r2SCAN gives TaNbC₂ (R3m) an E_f of -0.72 eV atom⁻¹. LDA gives ZrMnGe₂ (P4/nmm) (remark: doubtful: it includes the strain energy of another functional's geometry) an E_f of -0.50 eV atom⁻¹.